Computed values

| Compound | Symmetry | System | experimental value | Functional | Remark | Result |
|---|---|---|---|---|---|---|
| Pb₂SeTe | R3̄m | (0001)-plane biaxial strain: -0.5% | - | PBE | - | frequency of the lowest Γ-point optical mode (negative values denote imaginary frequencies) 22.15 cm-1 |
| WMoS₂Te₂ | P6̄m2 | at 2 GPa | - | PBE+D3(BJ) | - | frequency of the lowest Γ-point optical mode (negative values denote imaginary frequencies) 36.50 cm-1 |
| Li₃PbGaTe₄ | P4̄3m | - | - | PW91 | - | frequency of the lowest Γ-point optical mode (negative values denote imaginary frequencies) 25.67 cm-1 |
| CaSrHf2O6 | Amm2 | - | - | MACE-MPA-0 (machine-learned potential) | - | frequency of the lowest Γ-point optical mode (negative values denote imaginary frequencies) -81.31 cm-1 |
| GeSi₃ | R3m | (0001)-plane biaxial strain: +3% | - | PET-OMat-S (machine-learned potential) | - | frequency of the lowest Γ-point optical mode (negative values denote imaginary frequencies) 97.68 cm-1 |
| K2NiF4-type Ba₂ZrO₄ | - | - | - | PBE | - | frequency of the lowest Γ-point optical mode (negative values denote imaginary frequencies) 78.37 cm-1; ⟨ε∞⟩ 4.486; static refractive index n(0) averaged over directions 2.118; birefringence n∥ − n⊥ relative to the optic axis 0.028 |
| ZnS | P6₂22 | - | ZnS (zincblende, F-43m): electronic permittivity 5.35 | PBEsol | - | frequency of the lowest Γ-point optical mode (negative values denote imaginary frequencies) 50.21 cm-1; ⟨ε∞⟩ 7.861 |
| GeSSe | P3m1 | - | - | r2SCAN+rVV10 | - | frequency of the lowest Γ-point optical mode (negative values denote imaginary frequencies) 150.5 cm-1 |
| cubic perovskite BaZrO₃ | - | uniaxial strain ε = +2.4% along [111] | - | rigid-ion Morse (force field) | - | frequency of the lowest Γ-point optical mode (negative values denote imaginary frequencies) 121.8 cm-1 |
| Al₃AsSb₂ | P3m1 | (112̄0)-plane biaxial strain: +3% | - | PBE | - | frequency of the lowest Γ-point optical mode (negative values denote imaginary frequencies) 49.20 cm-1 |
| In2AlSbAs2 | P3m1 | - | - | PET-OMAD-S (machine-learned potential) | - | frequency of the lowest Γ-point optical mode (negative values denote imaginary frequencies) 35.80 cm-1 |
| Rb₂Pd₃Te₄ | Fddd | - | - | PET-MAD-S 1.6 (machine-learned potential) | - | frequency of the lowest Γ-point optical mode (negative values denote imaginary frequencies) 16.08 cm-1 |
| CaFCl | P6₃/mmc | - | CaFCl (phase not stated): refractive index 1.635 (at 589 nm, least principal value) | PBE | - | frequency of the lowest Γ-point optical mode (negative values denote imaginary frequencies) 36.29 cm-1; ⟨ε∞⟩ 2.911; static refractive index n(0) averaged over directions 1.706; birefringence n∥ − n⊥ relative to the optic axis -0.013 |
| Mo₂S₂SeTe | P3m1 | (0001)-plane biaxial strain: +1% | - | r2SCAN+rVV10 | - | frequency of the lowest Γ-point optical mode (negative values denote imaginary frequencies) 25.98 cm-1 |
| AgAuSn₈ | C222 | - | - | PBEsol | - | frequency of the lowest Γ-point optical mode (negative values denote imaginary frequencies) 24.77 cm-1 |
| MgGeN₂ | P3m1 | uniaxial strain ε = +1.5% along [0001] | - | MACE-MPA-0 (machine-learned potential) | - | frequency of the lowest Γ-point optical mode (negative values denote imaginary frequencies) 148.3 cm-1 |
| CdZnSe₂ | P3m1 | - | - | PET-MAD-S 1.6 (machine-learned potential) | - | frequency of the lowest Γ-point optical mode (negative values denote imaginary frequencies) 43.79 cm-1 |
| Na₄B₂O₅ | C2/c | (100)-plane biaxial strain: +1% | - | PBE | - | frequency of the lowest Γ-point optical mode (negative values denote imaginary frequencies) 74.99 cm-1; ⟨ε∞⟩ 2.429; static refractive index n(0) averaged over directions 1.559 |
| Cd₂ScAl₃O₈ | R3̄m | - | - | MACE-MPA-0 (machine-learned potential) | - | frequency of the lowest Γ-point optical mode (negative values denote imaginary frequencies) 121.2 cm-1 |
| NbNH | Pmn2₁ | - | - | SevenNet-0 (machine-learned potential) | - | frequency of the lowest Γ-point optical mode (negative values denote imaginary frequencies) 113.5 cm-1 |
| ZrGeO₄ | I4̄m2 | - | - | PBE | - | frequency of the lowest Γ-point optical mode (negative values denote imaginary frequencies) 139.9 cm-1 |
| LiOH | P4/nmm | +1.5% [100] uniaxial strain, lateral dimensions fixed | unstrained LiOH (P4/nmm): refractive index 1.464 | PBE+D3(BJ) | - | frequency of the lowest Γ-point optical mode (negative values denote imaginary frequencies) 287.8 cm-1; ⟨ε∞⟩ 2.361; static refractive index n(0) averaged over directions 1.537 |
| Ba₂SbI | P4/mmm | - | - | revPBE+D3(BJ) | - | frequency of the lowest Γ-point optical mode (negative values denote imaginary frequencies) 33.66 cm-1 |
| Sr₃CaSe₄ | Cmmm | (001)-plane biaxial strain: -2.4% | - | PBE | - | frequency of the lowest Γ-point optical mode (negative values denote imaginary frequencies) 64.21 cm-1 |
| CdAl₂SnO₆ | P6̄m2 | - | - | MACE-MPA-0 (machine-learned potential) | - | frequency of the lowest Γ-point optical mode (negative values denote imaginary frequencies) -272.0 cm-1 |
| Al₃InAs₄ | P4̄3m | with the lattice vectors of InGa₃As₄ | - | r2SCAN | - | frequency of the lowest Γ-point optical mode (negative values denote imaginary frequencies) 75.90 cm-1 |
| Ca₃PCl₃ perovskite | - | - | - | PET-OMat-S (machine-learned potential) | - | frequency of the lowest Γ-point optical mode (negative values denote imaginary frequencies) 64.99 cm-1 |
| Lu2Si2O7 | P21/m | - | - | MACE-MPA-0+D3(BJ) (machine-learned potential) | - | frequency of the lowest Γ-point optical mode (negative values denote imaginary frequencies) 83.61 cm-1 |
| Au₂Ga₂SeTe₃ | Fmm2 | - | - | PET-MAD-S 1.6 (machine-learned potential) | doubtful: it relaxed to a cell whose proportions differ from the given one's by over 8% | frequency of the lowest Γ-point optical mode (negative values denote imaginary frequencies) -58.14 cm-1 |
| CdI₂ | - | 2D sheet, both in-plane lattice constants changed by +2.25% | - | PET-OMat-S (machine-learned potential) | - | frequency of the lowest Γ-point optical mode (negative values denote imaginary frequencies) 44.80 cm-1 |
| SnMoS₂Se₂ | P6̄m2 | (0001)-plane biaxial strain: +2% | - | rev-vdW-DF2 | - | frequency of the lowest Γ-point optical mode (negative values denote imaginary frequencies) -56.75 cm-1 |
| InGa₅As₆ | P3m1 | -3% [0001] uniaxial strain, lateral dimensions fixed | - | PBEsol | - | frequency of the lowest Γ-point optical mode (negative values denote imaginary frequencies) 31.25 cm-1 |